DFT results

## monoclinic CdCu₂GeTe₄ (C2), point defect P_Te (site 1 of 2), under +0.75% of biaxial strain in the (110) plane, 1 in 20
PBE+rVV10L results
remark: doubtful: it includes the strain energy of another functional's geometry
substitution energy: 0.7 eV